1. Ca2Sc4SiSe5 [P2/m]: r²SCAN, for the best-conducting or the mean polarisation (remark: above a zero of ε1 at 1.16 eV that is too damped to count) energy of the first plasmon for the polarisation of highest conductivity or averaged over polarisations 17.13 eV
2. Na2Zn17 [R-3m], wavelength: 633, thickness: 10: PBEsol, for the best-conducting or the mean polarisation energy of the first plasmon for the polarisation of highest conductivity or averaged over polarisations 11.27 eV
3. tetragonal Na4Li2GeSbS2 [I4/mmm, tetragonal], wavelength: 633, thickness: 10: r²SCAN, for the best-conducting or the mean polarisation energy of the first plasmon for the polarisation of highest conductivity or averaged over polarisations 3.03 eV, interband onset energy (interband ε₂ = 1, best-conducting or average polarisation) 0.39 eV
4. Cu3SiS4 [I-42m]: r²SCAN, for the best-conducting or the mean polarisation energy of the first plasmon for the polarisation of highest conductivity or averaged over polarisations 1.34 eV
5. orthorhombic tin tantalum selenide (Sn2TaSe2) [Fmm2, orthorhombic]: r²SCAN, for the best-conducting or the mean polarisation energy of the first plasmon for the polarisation of highest conductivity or averaged over polarisations 4.19 eV
6. hexagonal intermetallic Sr6NiIn2 [P-62m, hexagonal]: r²SCAN, for the best-conducting or the mean polarisation (remark: above a zero of ε1 at 4.27 eV that is too damped to count) energy of the first plasmon for the polarisation of highest conductivity or averaged over polarisations 9.62 eV
7. Th2C3 [I-43d]: r²SCAN, for the best-conducting or the mean polarisation (remark: above a zero of ε1 at 0.24 eV that is too damped to count) energy of the first plasmon for the polarisation of highest conductivity or averaged over polarisations 15.22 eV
8. Ba16NiZn2Si29 [Pmm2], wavelength: 633, thickness: 10: r²SCAN+rVV10, for the best-conducting or the mean polarisation (remark: above a zero of ε1 at 2.14 eV that is too damped to count) energy of the first plasmon for the polarisation of highest conductivity or averaged over polarisations 11.80 eV
9. tetragonal intermetallic TaZn2Ga [P4/mmm, tetragonal]: r²SCAN, for the best-conducting or the mean polarisation (remark: above a zero of ε1 at 1.22 eV that is too damped to count) energy of the first plasmon for the polarisation of highest conductivity or averaged over polarisations 16.41 eV
10. Li4MgZr15N20 [I4/m]: r²SCAN, for the best-conducting or the mean polarisation energy of the first plasmon for the polarisation of highest conductivity or averaged over polarisations 1.92 eV
11. Ba7LaSi16 [P-3m1]: r²SCAN+rVV10, for the best-conducting or the mean polarisation (remark: above a zero of ε1 at 1.06 eV that is too damped to count) energy of the first plasmon for the polarisation of highest conductivity or averaged over polarisations 11.95 eV
12. tetragonal copper aluminum sulfide (Cu3AlS4) [I-42m, tetragonal]: r²SCAN, for the best-conducting or the mean polarisation energy of the first plasmon for the polarisation of highest conductivity or averaged over polarisations 1.93 eV
13. MnPtGe [F-43m]: r²SCAN, for the best-conducting or the mean polarisation (remark: above a zero of ε1 at 1.84 eV that is too damped to count) energy of the first plasmon for the polarisation of highest conductivity or averaged over polarisations 15.55 eV
14. cubic intermetallic Ag3In8Ga [Pm-3m, cubic]: r²SCAN, for the best-conducting or the mean polarisation energy of the first plasmon for the polarisation of highest conductivity or averaged over polarisations 10.65 eV
15. orthorhombic lithium magnesium hafnium nitride (Li5MgHf18N24) [Cmmm, orthorhombic]: r²SCAN, for the best-conducting or the mean polarisation energy of the first plasmon for the polarisation of highest conductivity or averaged over polarisations 2.09 eV
16. Ga4GeN5 [I-4]: r²SCAN+rVV10, for the best-conducting or the mean polarisation energy of the first plasmon for the polarisation of highest conductivity or averaged over polarisations 1.81 eV
17. tetragonal terbium rhodium phosphide (Tb2Rh5P2) [P4/mmm, tetragonal]: r²SCAN, for the best-conducting or the mean polarisation (remark: above a zero of ε1 at 0.52 eV that is too damped to count) energy of the first plasmon for the polarisation of highest conductivity or averaged over polarisations 15.44 eV
18. rhombohedral zinc scandium hafnium nitride (ZnSc8Hf7N16) [R-3m, rhombohedral]: r²SCAN, for the best-conducting or the mean polarisation energy of the first plasmon for the polarisation of highest conductivity or averaged over polarisations 2.20 eV
19. orthorhombic intermetallic CaMg2Rh [Pnma, orthorhombic]: r²SCAN, for the best-conducting or the mean polarisation energy of the first plasmon for the polarisation of highest conductivity or averaged over polarisations 7.49 eV
20. orthorhombic intermetallic BaAg9 [Cmmm, orthorhombic]: r²SCAN, for the best-conducting or the mean polarisation (remark: above a zero of ε1 at 3.50 eV that is too damped to count) energy of the first plasmon for the polarisation of highest conductivity or averaged over polarisations 7.28 eV
21. Ti2Nb3W5Si8N22 [P-6m2]: r²SCAN, for the best-conducting or the mean polarisation (remark: above a zero of ε1 at 0.53 eV that is too damped to count) energy of the first plasmon for the polarisation of highest conductivity or averaged over polarisations 16.76 eV
22. CaY6SbS7 [F-43m]: r²SCAN, for the best-conducting or the mean polarisation (remark: above a zero of ε1 at 1.73 eV that is too damped to count) energy of the first plasmon for the polarisation of highest conductivity or averaged over polarisations 17.16 eV
23. trigonal copper zinc selenide (CuZnSe2) [P3m1, trigonal]: r²SCAN, for the best-conducting or the mean polarisation energy of the first plasmon for the polarisation of highest conductivity or averaged over polarisations 1.93 eV
24. monoclinic scandium hafnium titanium nitride (Sc4HfTiN6) [C2/m, monoclinic]: r²SCAN, for the best-conducting or the mean polarisation (remark: above a zero of ε1 at 1.93 eV that is too damped to count) energy of the first plasmon for the polarisation of highest conductivity or averaged over polarisations 14.16 eV